Simulation summary

1. MgTaNbO6 (P-421m, No. 113), niobium-site tungsten, 1 in 4: r2SCAN+D3(BJ)-ATM calculated widest gap near the Fermi level 2.480 eV, calculated gap between filled and empty levels 0.080 eV
2. cuprite (Cu2O): PBE+U calculated widest gap near the Fermi level 0.793 eV, calculated gap between filled and empty levels 0.793 eV; vs lab value: band gap 2.0 eV (cuprite)